{"compound": "VWTi2C4", "space_group": "R-3m", "method": "OFR2", "reflectance at 589 nm [%]": 44.18, "refractive index at 589 nm": 3.484, "extinction coefficient at 589 nm": 2.205, "refractive index at 193 nm": 2.007, "extinction coefficient at 193 nm": 2.466}